Computed values

O vacancy near the interface of the (001) face of monoclinic ZrO2 on amorphous SiO2, site 5.9 Å inside monoclinic ZrO2, counted from interface 2, coordinated to 3 Zr; hybrid DFT (HSE06) (remark: one site in one model; this method missed its lab check); optical level for charge +1 to 0, above the valence-band maximum of monoclinic ZrO2: 5.07 eV; Franck-Condon relaxation energy in charge state 0 after the vertical transition from +1: 0.90 eV; optical level for charge 0 to +1, above the valence-band maximum of monoclinic ZrO2: 3.14 eV; Franck-Condon relaxation energy in charge state +1 after the vertical transition from 0: 1.02 eV; 1D configuration coordinate offset ΔQ, charge states +1/0: 2.7 amu^½ Å